DFT results

Mg₃SbAs [R3̄]
functional: DFT-r2SCAN
computed least direct gap: 0.97 eV

CuIn₃Ir₂S₈ [Imm2]
functional: DFT-HSE06
computed least direct gap: 1.40 eV